First-principles data

1. Co1 Ir1 Mn1 V1 (space group Pmmm): r2SCAN meta-GGA Bader volume averaged over V sites 9.4 Å^3, Bader volume averaged over Mn sites 10.2 Å^3, Bader volume averaged over Co sites 13.0 Å^3, Bader volume averaged over Ir sites 19.6 Å^3
2. ordered In0.5Al0.5F2 (space group C2/m): r2SCAN+rVV10 Bader volume averaged over In sites 29.3 Å^3, Bader volume averaged over Al sites 3.0 Å^3, Bader volume averaged over F sites 14.3 Å^3
3. Nb3 Sn1 Ti4 (space group P4/mmm): r2SCAN meta-GGA Bader volume averaged over Ti sites 12.5 Å^3, Bader volume averaged over Nb sites 22.1 Å^3, Bader volume averaged over Sn sites 26.3 Å^3
4. B7 Cs1 H2 O12 (space group C2/c): r2SCAN meta-GGA Bader volume averaged over Cs sites 36.3 Å^3, Bader volume averaged over H sites 2.0 Å^3, Bader volume averaged over B sites 1.5 Å^3, Bader volume averaged over O sites 17.0 Å^3
5. C4H7CdIN2OS2 (space group P2_1/c): r2SCAN+rVV10 Bader volume averaged over Cd sites 17.4 Å^3, Bader volume averaged over C sites 8.8 Å^3, Bader volume averaged over O sites 13.7 Å^3, Bader volume averaged over N sites 18.4 Å^3, Bader volume averaged over H sites 5.7 Å^3, Bader volume averaged over S sites 28.1 Å^3
6. Au1 Nb14 Ta1 (space group P4/mmm): r2SCAN meta-GGA Bader volume averaged over Ta sites 18.8 Å^3, Bader volume averaged over Nb sites 17.4 Å^3, Bader volume averaged over Au sites 23.3 Å^3
7. Cs3RbCu2F9 (space group P-3m1): r2SCAN meta-GGA Bader volume averaged over Cs sites 31.5 Å^3, Bader volume averaged over Rb sites 22.1 Å^3, Bader volume averaged over Cu sites 8.3 Å^3, Bader volume averaged over F sites 14.0 Å^3
8. Y3Pd3Al8 (space group Immm): r2SCAN meta-GGA Bader volume averaged over Y sites 16.1 Å^3, Bader volume averaged over Pd sites 26.8 Å^3, Bader volume averaged over Al sites 16.5 Å^3
9. Al1 Ca1 Ge1 (space group P-6m2): r2SCAN meta-GGA Bader volume averaged over Ca sites 14.7 Å^3, Bader volume averaged over Al sites 15.0 Å^3, Bader volume averaged over Ge sites 38.3 Å^3
10. Ge2 Rh1 (space group C2/m): r2SCAN meta-GGA Bader volume averaged over Rh sites 17.0 Å^3, Bader volume averaged over Ge sites 15.8 Å^3
11. NaEuP4O12 (space group P21/c): r2SCAN meta-GGA Bader volume averaged over Na sites 9.1 Å^3, Bader volume averaged over Eu sites 14.8 Å^3, Bader volume averaged over P sites 2.8 Å^3, Bader volume averaged over O sites 15.9 Å^3
12. C1 In1 Ti4 (space group Cmcm): r2SCAN meta-GGA Bader volume averaged over Ti sites 13.0 Å^3, Bader volume averaged over In sites 28.4 Å^3, Bader volume averaged over C sites 14.3 Å^3